Simulation summary

B2GP-PLYP-D3(BJ)//ωB97X-D3(BJ) predicts that cleavage of the IrCl–OH bond in gas-phase IrCl(OH) (remark: not checked against measurements) has a bond cleavage energy at 0 K of 3.80 eV. B2GP-PLYP-D3(BJ)//ωB97X-D3(BJ) predicts that the gas-phase dissociation SiF3(dmp) → SiF3 + dmp (dmp: 3-dimethylaminopropyl) (remark: not checked against measurements) has a bond cleavage energy at 0 K of 4.31 eV.